Computed values

At the rev-vdW-DF2 level, CH3OH on Si-terminated NbSi2(10-12) shows a shortest bond from adsorbate O to surface Nb of 2.39 Å, a C-H bond length within the adsorbate of 1.10 Å, a C-O bond length within the adsorbate of 1.45 Å and a O-H bond length within the adsorbate of 0.98 Å. According to vdW-DF2, adsorbed O atom on the bare (110) surface of niobium (adsorbate loading of 0.81 per nm²) has a shortest bond from adsorbate O to surface Nb of 2.08 Å.